{"compound": "shorted FeCAP made of (001)-oriented Pca21 Hf0.5Zr0.5O2 and (111)-oriented, titanium-terminated TiN electrodes", "system": "8 cation planes thick, ordered alloy, rock-salt TiN strained to fit the film, abrupt single-domain model, polarization counted from cubic fluorite, with Al in place of the metal of the electrode's first plane at its top interface, at the top electrode", "method": "LDA on r²SCAN+rVV10 geometries", "remark": "the same calculation in r2SCAN+rVV10 missed its lab check; electrons in the film probably pin an interface's barrier; includes any change in the interface's bonding", "Δφ_Bn on switching P from pointing toward the electrode to pointing away from it [eV]": 0.39}
{"compound": "MFM capacitor at V = 0 (film: Pca21 Hf0.5Zr0.5O2 (001), both electrodes: Mo (110))", "system": "single-domain cation-ordered film of 8 cation layers, sharp interfaces, bcc Mo electrodes strained to the film lattice, P relative to cubic fluorite", "method": "RPBE on r²SCAN+rVV10 geometries", "remark": "the same calculation in r2SCAN+rVV10 missed its lab check; includes any change in the interface's bonding", "Δφ_Bn on switching P from pointing toward the electrode to pointing away from it [eV]": 0.06}